When triclinic lithium bichromate (Li2Cr2O7) (P-1) is calculated with r²SCAN+rVV10, the volume is 12 Å³/atom.
When tetragonal Na2MgSiTe4 (I-4) is calculated with HSE06, the calculated least direct gap is 2.49 eV and the calculated band gap with spin-orbit coupling is 2.12 eV.
We ran vdW-DF-cx on tetragonal ZrSiSb (P4/nmm) and found that its density is 6.67 g/cm³, its energy above competing phases is 6 meV/atom and its states at Fermi level is 0.35 per eV per atom.
When orthorhombic Cs3Li2AlAs2Te (Cmme) is calculated with G₀W₀@r²SCAN, the calculated band gap by G0W0 is 2.79 eV.
We ran r²SCAN on Cu14Ni2Te15 (Pm) and found that its shear modulus is 7 GPa and its Young's modulus is 18 GPa.
In experiments on WO2 (P21/c), the density is 11 g/cm³. We ran r²SCAN+U on orthorhombic tungsten(IV) oxide (WO2) (Pna2_1) and found that its density is 10.95 g/cm³.
We ran r²SCAN on orthorhombic Ti2Ru3O10 (Cmmm) and found that its volume is 10 Å³/atom.
We ran HSE06+D3 on PbIBr (Pca21) and found that its formation energy is -0.8 eV/atom.